Simulation summary

1. aluminum nitride (AlN), Ge incorporated on the N sublattice (GeN), charge +1, spin 1, about Cs symmetry, nucleus: Ge with 4 Al at 2.28 to 2.42 Å, part of the defect and with the most spin: HSE06 (remark: the isotropic part lacks core polarization) ⁷³Ge Fermi contact hyperfine interaction 9.12 MHz, ⁷³Ge dipolar hyperfine constant T (A∥ = a_iso + 2T) 16.4 MHz
2. zinc blende SiGe, Ge vacancy (VGe), an ordered alloy, charge -3, spin 1/2, about C2v symmetry, nucleus: Ge with 4 Si at 2.41 to 2.56 Å, 2.56 Å from the atom with the most spin, mean of 2 alike: HSE06 (remark: a lower, rearranged state exists; the state is in doubt; the isotropic part lacks core polarization) ⁷³Ge Fermi contact hyperfine interaction -54.5 MHz, ⁷³Ge dipolar hyperfine constant T (A∥ = a_iso + 2T) -3.52 MHz
3. α-quartz GeO2 in P3121, F on O's site, charge 0, spin 1/2, about C1 symmetry, nucleus: Ge with 3 O at 1.77 to 1.78 Å, with the most spin: DD-PBE0 on HSE06 geometries (remark: this charge is never the stable one; the isotropic part lacks core polarization) ⁷³Ge Fermi contact hyperfine interaction -774 MHz, ⁷³Ge dipolar hyperfine constant T (A∥ = a_iso + 2T) -20.5 MHz
4. germanium (Ge), substitutional N (NGe), at the measured lattice, charge 0, spin 1/2, about C3v symmetry, nucleus: Ge with 4 Ge at 2.45 to 2.48 Å, 4.21 Å from the atom with the most spin, mean of 6 alike: DD-PBE0 on HSE06 geometries (remark: probably depends on the cell's size; sensitive to the k-mesh; rough, as it's sensitive to the k-mesh; the isotropic part lacks core polarization) ⁷³Ge Fermi contact hyperfine interaction -14.1 MHz, ⁷³Ge dipolar hyperfine constant T (A∥ = a_iso + 2T) -0.54 MHz
5. silicon (Si), C–Ge defect pair (C_i–Ge_Si), charge -1, spin 1/2, about Cs symmetry, nucleus: Ge with 4 Si at 2.41 to 2.47 Å, part of the defect, 3.97 Å from the atom with the most spin: HSE06 (remark: the isotropic part lacks core polarization) ⁷³Ge Fermi contact hyperfine interaction -0.01 MHz, ⁷³Ge dipolar hyperfine constant T (A∥ = a_iso + 2T) 0.04 MHz
6. β-Si3N4 in P63/m, Ge on Si's site, charge -1, spin 1/2, about Cs symmetry, nucleus: Ge with 4 N at 1.88 to 1.92 Å, part of the defect and with the most spin: r2SCAN on HSE06 geometries (remark: this charge is never the stable one; the isotropic part lacks core polarization) ⁷³Ge Fermi contact hyperfine interaction -642 MHz, ⁷³Ge dipolar hyperfine constant T (A∥ = a_iso + 2T) -9.81 MHz
7. alpha-alumina in R-3c, vacancy–Ge defect pair (VAl–GeAl), charge 0, spin 1, about C1 symmetry, nucleus: Ge with 6 O at 1.84 to 1.95 Å, part of the defect, 3.81 Å from the atom with the most spin: r2SCAN on HSE06 geometries (remark: the ground state is unsure; the isotropic part lacks core polarization) ⁷³Ge Fermi contact hyperfine interaction 0.38 MHz, ⁷³Ge dipolar hyperfine constant T (A∥ = a_iso + 2T) -0.03 MHz
8. gallium nitride (GaN), Ge incorporated on the N sublattice (GeN), charge +2, spin 3/2, about C3v symmetry, nucleus: Ge with 4 Ga at 2.39 to 2.41 Å, part of the defect and with the most spin: r2SCAN on HSE06 geometries (remark: the isotropic part lacks core polarization) ⁷³Ge Fermi contact hyperfine interaction 15.7 MHz, ⁷³Ge dipolar hyperfine constant T (A∥ = a_iso + 2T) -0.17 MHz